Computed values

| Crystal | Symmetry | System | experiment | Functional | Result |
|---|---|---|---|---|---|
| Pb3O2Br2 | Pnma | - | - | a fit to the RPA's screening (on r2SCAN's bands) | range-separation parameter of the model dielectric function 1.18 Å⁻¹ |
| cubic perovskite barium metasilicate | Pm-3m | - | BaSiO3 (orthorhombic, P212121): density = 4.399 g/cm³ (298 K) | hybrid DFT (HSE06) | theoretical direct gap Eg^dir 3.33 eV; theoretical band gap including spin-orbit coupling 3.21 eV; mass density 6.59 g/cc; energy relative to competing phases 554 meV per atom |
| zirconium pyrovanadate (ZrV2O7) | Pa-3 | - | density = 3.0223 g/cm³ (cubic, ceramic, 300 K, XRD Rietveld refinement) | DFT (r2SCAN) | mass density 2.86 g/cc; energy relative to competing phases -35 meV per atom; cohesive energy Ec 6.38 eV per atom |
| Ni7PtSi8 (nickel platinum silicide) | P-1 | dilute solid solution of phosphorus | - | DFT (r2SCAN) | dissolution energy of phosphorus -0.12 eV; ΔH_sol(P) at saturation 0.52 eV; volume change per P solute atom 0.0 Å³ |
| Ti5V | Amm2 | no spin | - | DFT (r2SCAN) | formation energy from the elements 0.09 eV per atom |
| Y8Rh5C12 (yttrium rhodium carbide) | C2/m | (110) surface | - | DFT (r2SCAN) | WF 3.39 eV |
| ZrSeS2 | P21/m | - | - | HSE06+D3 | theoretical direct gap Eg^dir 1.20 eV; theoretical band gap including spin-orbit coupling 1.10 eV; mass density 4.63 g/cc; energy relative to competing phases 59 meV per atom |
| strontium tellurate (SrTeO4) | Pbcn | - | - | r2SCAN+rVV10 | formation energy from the elements -2.02 eV per atom |
| Ti3SnC (titanium tin carbide) | Pm-3m | (100) surface | - | DFT (r2SCAN) | hydrogen adsorption energy calculated with the r²SCAN functional -0.752 eV |
| Hg2Cd2ZnSe5 (mercury cadmium zinc selenide) | I-4m2 | Cd vacancy | - | the study of a defect in DD-RSH-CAM (with r2SCAN+rVV10's lattice and size correction) | DD-RSH-CAM donor transition level below the conduction band minimum 0.59 eV; DD-RSH-CAM acceptor transition level of the defect relative to the valence band maximum 0.66 eV; distance of the deepest charge transition level from the closer band edge, calculated with DD-RSH-CAM 0.52 eV |
| Zn3MnFe8O16 (zinc manganese iron oxide) | P-4m2 | - | - | r2SCAN+U | largest site-resolved magnetic moment 4.01 Bohr magnetons; saturation magnetisation μ_0M_s 0.00 T; ferromagnetic stabilization energy relative to the lowest competing magnetic order -64 meV per magnetic atom |
| CrWO4 (chromium tungsten oxide) | C2/m | - | - | DFT (r2SCAN) | area fraction of the dominant facet family in the Wulff shape 25 %; average surface energy of the equilibrium crystal shape 1.687 J/m²; particle sphericity from the Wulff construction 0.90 |
| Sr5Bi2Te2S6 | P-3m1 | - | - | r2SCAN+rVV10 | volume per atom 28.9 Å³ per atom |
| Sr16LuRh7Ta8O48 | I4/m | - | - | r2SCANh | theoretical band gap including spin-orbit coupling 2.58 eV; mass density 7.44 g/cc; energy relative to competing phases 6 meV per atom |
| Sr2ZnS3 (strontium zinc sulfide) | Pnma | - | - | hybrid DFT (HSE06) | theoretical direct gap Eg^dir 3.34 eV |
| Zn2Si2As3P | C2 | (30-1) surface | - | DFT (r2SCAN) | γ_surf 0.85 J/m² |
| Ba3Sn2P4 | P21/c | - | - | hybrid DFT (HSE06) | theoretical direct gap Eg^dir 1.43 eV; theoretical band gap including spin-orbit coupling 1.34 eV |
| KSrFe4As4 (potassium strontium iron arsenide) | P4/mmm | - | - | DFT (r2SCAN) | formation energy from the elements -0.50 eV per atom |
| GdMg2Ir intermetallic | Cmcm | - | - | DFT (r2SCAN) | volume per atom 21.6 Å³ per atom |
| beta-dirubidium oxalate | - | - | - | DFT (r2SCAN) | mass density 3.35 g/cc; energy relative to competing phases 29 meV per atom; cohesive energy Ec 5.18 eV per atom |
| YSbSe3 | P21/m | - | - | G₀W₀@r2SCAN (with r2SCAN's spin-orbit coupling added) | theoretical smallest direct gap from G0W0 with spin-orbit coupling 1.98 eV; lowest direct bandgap relative to the fundamental bandgap (one-shot GW with spin-orbit interaction) 0.37 eV |
| Th3Si2 | P4/mbm | (100) surface | - | DFT (r2SCAN) | γ_surf 1.52 J/m² |
| Ca2Bi2Se5 (calcium bismuth selenide) | P-3m1 | - | - | DFT (r2SCAN) | net magnetic moment μ 0.00 Bohr magnetons per atom |
| HfNb5C6 (hafnium niobium carbide) | C2/m | - | - | DFT (r2SCAN) | rigidity modulus 211 GPa; Young's modulus 513 GPa |
| Os5ZnSi4 (osmium zinc silicide) | P4/mmm | (001) surface | - | RPBE | DFT-RPBE adsorption energy E_ads of N -0.24 eV |
| Zn2Al2O5 (zinc aluminum oxide) | R3m | - | - | DFT (r2SCAN) | mass density 4.80 g/cc; energy relative to competing phases 140 meV per atom; cohesive energy Ec 5.17 eV per atom |
| paramontroseite VO2 | Pnma | - | density = 4 g/cm³ (paramontroseite, orthorhombic); VO2 (monoclinic, P21/c): cohesive energy = 5.9241 eV per atom (0 K) | DFT (r2SCAN) | mass density 4.35 g/cc; energy relative to competing phases 68 meV per atom; cohesive energy Ec 6.02 eV per atom; Fermi-level density of states 0.41 per eV per atom |
| Hf5CN4 | R-3m | dilute solid solution of zirconium | - | DFT (r2SCAN) | dissolution energy of zirconium -2.29 eV; ΔH_sol(Zr) at saturation 0.00 eV; volume change per Zr solute atom 0.9 Å³ |
| CaTe3 (calcium telluride) | Cmcm | - | - | r2SCAN+rVV10 | net magnetic moment μ 0.00 Bohr magnetons per atom |
| zinc blende ZnTe | - | - | - | the study of doping limits (r2SCAN+rVV10, against HSE06's band edges) | p-type pinning level E_pin − E_VBM -0.62 eV; n-type pinning energy below the CBM 0.517 eV |
| NiAs-type iron monoantimonide | - | (11-22) surface | - | DFT (r2SCAN) | WF 4.54 eV |
| half-Heusler MgCuSn | - | (110) surface | - | DFT (r2SCAN) | r2SCAN molecular adsorption energy of NH3 -1.02 eV |